r2SCAN+rVV10 gives a surface Pd atom (bonded to 9 Pd, and to C of the adsorbate; 0.1 Å above the adsorbate-free surface's top heavy atom) beside intact adsorbed hexafluoroacetylacetone (enol) on clean Pd(111) (coverage 0.95 per nm²) a minimum Pd–Pd bond length of 2.75 angstrom, a longest Pd–Pd bond length of 2.84 angstrom and a bond length between surface Pd and adsorbate C of 2.12 angstrom.